* Cl3F in #36: r2SCAN+D3(BJ) (remark: doubtful) electron effective mass m* 1.21 m₀
* NbTlBa2O6 in #148, +0.8% strain applied along the [0001] axis: TASK electron effective mass m* 0.33 m₀
* Al6P4SbAs in C222: PBEsol+D3(BJ) (remark: doubtful) electron effective mass m* 0.29 m₀
* Au2KCsCl8 in #5, +3% [010]/[001] shear strain: WC (remark: doubtful) electron effective mass m* 7.13 m₀